formula  symmetry  theory  remark  formation energy per atom [eV/atom]  lab value
Hf5Zr7Fe2Ni2  C2, monoclinic  PET-OMat-S (machine-learned potential)  -  -0.13  -
Pb4Se3Te  P21/m, monoclinic  PET-OMat-S (machine-learned potential)  -  -0.52  -
Sn2TiO4  P42/mbc, tetragonal  r²SCAN  -  -2.21  -
CoAl3  P63/mmc, hexagonal  rVV10  doubtful: it includes the strain energy of another functional's geometry  -0.38  CoAl3 (phase not stated): formation enthalpy = -36.4 kcal/mol, or -0.395 eV/atom (298 K)